Calculated properties

compound & case & functional & peak force opposing SiCl$_{3}$ ejection [eV/Å] & SiCl$_{3}$ rise at max. force [Å] & SiCl$_{3}$ desorption angle, measured from the normal as it comes clear [deg] & in-plane translational energy of SiCl$_{3}$ on leaving the surface [eV] & kinetic part of the SiCl$_{3}$ rovibrational energy at escape [eV] & slab kinetic energy at the moment of SiCl$_{3}$ escape [eV] \\
\hline
(2×1)-reconstructed Si(100) surface with one H per dimer atom, to which 3.4 HCl per nm² are then added & recoil ejection of SiCl3 from the surface, kick along the outward normal to the group SiCl3 as a whole, which has 1 Si-Si bond to the surface and whose Si lies 1.19 Å below the highest atom, 1.18 nm² cell at 0 K, one trajectory after a recoil of 4.373 eV & r²SCAN molecular dynamics & 2.13 & 1.41 & 11 & 0.01 & 0.06 & 0.91 \\